{"formula": "Ti diffusion along the Σ19 (331)[1-10] symmetric tilt grain boundary in fcc Al", "xc": "RPBE", "remark": "the same calculation in r2SCAN missed its lab check", "Em of the substitutional Ti–Al vacancy pair along [1-10] [eV]": 1.02, "Em of the substitutional Ti–Al vacancy pair along [11-6] [eV]": 1.16, "migration energy of the Ti interstitial or interstitialcy along [1-10] [eV]": 0.77, "migration energy of the Ti interstitial or interstitialcy along [11-6] [eV]": 1.11}